Simulation summary

Q: What does DFT (LDA) give for Sr₃Ag₂Mg₂P₄ (P3̄m1, trigonal)?
A: The volume is 22.0 Å³ per atom.

Q: What does DFT-r2SCAN give for ZnCd₂C₃N₆ (C2/m, monoclinic)?
A: The volume is 12.3 Å³ per atom.

Task: estimate the DFT-r2SCAN result for SrPd₂Al₃ (P6/mmm, hexagonal).
Answer: lowest optical phonon at the zone centre (negative if imaginary) 98.49 cm⁻¹

Task: estimate the DD-PBE0+SOC result for Ga₄AlBN₆ (R3, rhombohedral).
Answer: calculated band gap 4.35 eV

Q: What does PBEsol+DMFT give for Nb2MoCo (P4/mmm) (+1.2% uniaxial strain along [001])?
A: The largest lasting moment of a d shell in the paramagnet is 0.666 μB, the largest instantaneous moment of a d shell is 1.739 μB and the mass enhancement of the quasiparticles is 1.657.

Task: estimate the DFT-r2SCAN result for TaRuCo (P6₃/mmc, hexagonal) (+3% uniaxial strain along [0001]) (remark: without LO-TO splitting).
Answer: top optical phonon 260 cm⁻¹

Q: What does MS-B86bl give for In₃GaSe₄ (R3m, rhombohedral) (+1.6% uniaxial strain along [11-20])?
A: The calculated smallest direct gap is 0.529 eV.

Q: What does DFT-HSE06 give for CsErS₂ (R3̄m, rhombohedral)?
A: The calculated band gap is 3.09 eV.